First-principles data

| Compound | Space group | Method | Remark | Result |
|---|---|---|---|---|
| Cu2MgSiSe2S2 | C2 | DFT (r2SCAN) | signs depend on the cell's orientation | piezoelectric stress constant (e34) 0.16 C/m2; piezoelectric stress constant (e36) 0.05 C/m2 |
| BeAl₂SiN₄ | I4̄2m, No. 121 | DFT (r2SCAN) | signs depend on the cell's orientation | piezoelectric stress constant (e14) -0.21 C/m2; piezoelectric stress constant (e36) -0.17 C/m2 |
| Ni3B7O13I | F-43c | r²SCAN+U and HSE06 | signs depend on the cell's orientation | piezoelectric stress constant (e14) 2.55 C/m2 |
| LaYO₂(O₂) | Cm, No. 8 | DFT (r2SCAN) | signs depend on the cell's orientation | piezoelectric stress constant (e11) -0.35 C/m2; piezoelectric stress constant (e12) 0.15 C/m2; piezoelectric stress constant (e13) -0.10 C/m2; piezoelectric stress constant (e15) -0.11 C/m2; piezoelectric stress constant (e24) -0.11 C/m2; piezoelectric stress constant (e26) -0.06 C/m2 |
| calcium gluconate (C₁₂H₂₂CaO₁₄) | C2, No. 5 | r²SCAN+rVV10 and r²SCAN | signs depend on the cell's orientation | piezoelectric stress constant (e14) -0.05 C/m2; piezoelectric stress constant (e16) 0.01 C/m2; piezoelectric stress constant (e21) -0.02 C/m2; piezoelectric stress constant (e22) 0.13 C/m2; piezoelectric stress constant (e23) 0.12 C/m2; piezoelectric stress constant (e25) -0.06 C/m2 |
| RbFe(HPO₃)₂ | P6₃mc, No. 186 | r²SCAN+U and HSE06 | signs depend on the cell's orientation | piezoelectric stress constant (e15) 0.16 C/m2; piezoelectric stress constant (e31) 0.01 C/m2; piezoelectric stress constant (e33) 0.28 C/m2 |
| NiAsF | P2₁, No. 4 | r²SCAN and PBEsol+U | signs depend on the cell's orientation | piezoelectric stress constant (e14) 0.02 C/m2; piezoelectric stress constant (e16) -0.02 C/m2; piezoelectric stress constant (e21) 0.28 C/m2; piezoelectric stress constant (e22) -0.19 C/m2; piezoelectric stress constant (e23) 0.02 C/m2; piezoelectric stress constant (e25) -0.13 C/m2 |
| PdSi₃P₄ | I4̄2m, No. 121 | DFT (r2SCAN) | signs depend on the cell's orientation | piezoelectric stress constant (e14) 0.69 C/m2; piezoelectric stress constant (e36) 0.80 C/m2 |
| La₂O₂(SeO₃) | Pc, No. 7 | DFT (r2SCAN) | signs depend on the cell's orientation | piezoelectric stress constant (e31) 0.57 C/m2; piezoelectric stress constant (e32) 0.53 C/m2; piezoelectric stress constant (e33) 0.47 C/m2; piezoelectric stress constant (e35) 0.12 C/m2 |
| Ca2ZnSb2 | Cmc21 | r²SCAN+rVV10 and r²SCAN | signs depend on the cell's orientation | piezoelectric stress constant (e15) -0.03 C/m2; piezoelectric stress constant (e24) -0.20 C/m2; piezoelectric stress constant (e31) -0.21 C/m2; piezoelectric stress constant (e32) -0.65 C/m2; piezoelectric stress constant (e33) 1.38 C/m2 |
| Sr₃CaSn₄O₁₂ | Pm, No. 6 | DFT (r2SCAN) | signs depend on the cell's orientation | piezoelectric stress constant (e11) -0.15 C/m2; piezoelectric stress constant (e12) 0.16 C/m2; piezoelectric stress constant (e13) -0.03 C/m2; piezoelectric stress constant (e15) -0.09 C/m2; piezoelectric stress constant (e24) -0.14 C/m2; piezoelectric stress constant (e26) -0.11 C/m2 |
| triclinic bikitaite (LiAlSi₂O₆·H₂O) | - | DFT (r2SCAN) | signs depend on the cell's orientation | piezoelectric stress constant (e21) -0.03 C/m2; piezoelectric stress constant (e22) 0.01 C/m2; piezoelectric stress constant (e23) -0.01 C/m2; piezoelectric stress constant (e24) 0.06 C/m2; piezoelectric stress constant (e25) 0.06 C/m2; piezoelectric stress constant (e26) -0.03 C/m2 |
| Mg₂AlSbO₆ | R3, No. 146 | DFT (r2SCAN) | signs depend on the cell's orientation | piezoelectric stress constant (e11) 0.00 C/m2; piezoelectric stress constant (e14) 0.06 C/m2; piezoelectric stress constant (e15) 0.26 C/m2; piezoelectric stress constant (e22) 0.11 C/m2; piezoelectric stress constant (e31) -0.14 C/m2; piezoelectric stress constant (e33) 0.66 C/m2 |
| Ag₂HgGeS₄ | Pc, No. 7 | DFT (r2SCAN) | signs depend on the cell's orientation | piezoelectric stress constant (e11) -0.49 C/m2; piezoelectric stress constant (e12) 0.36 C/m2; piezoelectric stress constant (e13) 0.34 C/m2; piezoelectric stress constant (e15) 0.06 C/m2; piezoelectric stress constant (e24) -0.07 C/m2; piezoelectric stress constant (e26) 0.26 C/m2 |
| MgHgSe2 | Pna21 | r²SCAN+rVV10 and r²SCAN | signs depend on the cell's orientation | piezoelectric stress constant (e15) -0.22 C/m2; piezoelectric stress constant (e24) -0.20 C/m2; piezoelectric stress constant (e31) -0.24 C/m2; piezoelectric stress constant (e32) -0.21 C/m2; piezoelectric stress constant (e33) 0.33 C/m2 |
| CuGaCl₄ | P4̄2c, No. 112 | DFT (r2SCAN) | signs depend on the cell's orientation | piezoelectric stress constant (e14) 0.08 C/m2; piezoelectric stress constant (e36) 0.09 C/m2 |